Simulation summary

a mean-field microkinetic model on RPBE//rev-vdW-DF2 (worse than guessing on published processes) run on TaSi₂ deposited by thermal ALD on Si-terminated TaSi₂(10-12) with sequential exposures to CpTa(CO)4 and then SiH₄, doses: 10 Pa for 2 s then 100 Pa for 10 s, with 5 s purges (remark: this model missed its lab check; the model has no sink for the precursor's carbon, so any that stays limits growth; saturation is unsure, as dense layers rebuild the surface; no growth of TaSi2; that may be false, as this functional puts deposition too far uphill) finished: net Si GPC at 400 °C = 0.00 atoms/nm², net Ta GPC at 400 °C = 0.00 atoms/nm²
ωB97M-V/C-PCM//B3LYP-D4 run on aqueous-phase H₂SO₅ oxidation of the SiH(SiH₃)₂-SiH₃ cluster model of Si at its Si-Si bond, 3 further explicit waters, etchant at 1 mol/L, its parts already together, one-step oxidation (remark: this method missed its lab check; probably too high, as this functional overestimates saddles with a long O-O bond) finished: ΔG‡(25 °C, largest rise from reactants or any earlier minimum) = 143.9 kJ/mol, log10 of the Eyring rate constant per bond (s⁻¹) at 25 °C and 1 M preassociated etchant = -12.4
ωB97M-V//ωB97X-D3(BJ) run on gas-phase dissociation SnMe(OH)2⁻ → Sn(OH)2 + CH3⁻ (remark: not checked against measurements) finished: 0 K dissociation energy = 3.02 eV
r2SCAN+rVV10//rev-vdW-DF2 run on C₂H₅* + O* -> CH₃CH* + OH* on Rh (111) (remark: the same calculation in rev-vdW-DF2 missed its lab check; the slab's lower magnetic state isn't used) finished: ETS − EIS, with the reactants adsorbed separately as the initial state = 1.32 eV